First-principles data

| Formula | Symmetry | System | Functional | Remark | Result |
|---|---|---|---|---|---|
| CdSe | No. 186 | tellurium on a selenium site at an I2-type (0001) stacking fault, charge 0, relative to its site in the bulk | PBEsol on rescaled r2SCAN geometries (VASP) | not checked against measurements | segregation energy E_seg (negative if favorable) in locally cubic stacking, 0.4 Å from the fault center on the anion-face side -0.007 eV; E_site at d = 3.1 Å from the fault center (cation-face side, cubic layer) -0.006 eV |
| SiC | No. 186 | one O atom replacing one Si atom at the (5,3)-type triple Shockley SF on (0001), 4H polytype, Zhdanov numbers counted towards the Si face, charge 0, relative to its hexagonal site in the bulk | PBEsol on rescaled r2SCAN geometries (VASP) | not checked against measurements | segregation energy E_seg (negative if favorable) in locally cubic stacking, 0.9 Å from the fault center on the anion-face side -0.001 eV; relative energy of the site with local hexagonal stacking 1.6 Å from the fault midplane on the cation-face side -0.010 eV |